formula  space group  case  method  remark  result
monoclinic HfO2  P21/c, No. 14  H–Nb complex (H_i–Nb_Hf), charge +1, spin 1/2, about C1 symmetry, nucleus: Hf with 7 O at 2.04 to 2.24 Å, 3.41 Å from the atom with the most spin  DD-PBE0 on HSE06 geometries  -  net spin on the atom (in its Voronoi cell) 0.003 electrons
m-ZrO2  -  Ta–Cl complex (TaZr–ClO), charge -1, spin 1/2, on the O site with 3 Zr at a mean 2.09 Å, about C1 symmetry, nucleus: Cl with 1 Ta at 2.39 Å, 2 Zr at 2.45 to 2.60 Å and 3 O at 2.62 to 2.73 Å, part of the defect, 2.39 Å from the atom with the most spin  r2SCAN on HSE06 geometries  this charge is never the stable one  net spin on the atom (in its Voronoi cell) 0.028 electrons
c-Si  -  Mn–Ga complex (Mn_i–Ga_Si), charge 0, spin 2, about Cs symmetry, nucleus: Si with 4 Si at 2.36 to 2.42 Å and 1 Mn at 2.74 Å, 2.74 Å from the atom with the most spin  PBEsol on HSE06 geometries  -  net spin on the atom (in its Voronoi cell) 0.040 electrons
hafnium zirconium oxide HfZrO4  Pc, No. 7  Rh dopant on a Hf site (RhHf), polar orthorhombic phase, Hf and Zr in alternate (001) planes, charge +1, spin 1, about C1 symmetry, nucleus: Zr with 7 O at 2.06 to 2.28 Å, 3.64 Å from the atom with the most spin  HSE06 hybrid DFT  -  net spin on the atom (in its Voronoi cell) 0.005 electrons; net s spin on the atom (in its PAW sphere) 0.002 electrons; net p spin on the atom (in its PAW sphere) 0.001 electrons; net d spin on the atom (in its PAW sphere) 0.003 electrons
4H-SiC  -  Mg–B complex (MgSi–BSi), 4H polytype, charge -1, spin 1, on the quasi-cubic site of Si and the quasi-cubic site of Si, about C1 symmetry, nucleus: Si with 4 C at 1.88 to 1.90 Å, 1.88 Å from the atom with the most spin  r2SCAN on HSE06 geometries  the ground state is unsure  net spin on the atom (in its Voronoi cell) 0.004 electrons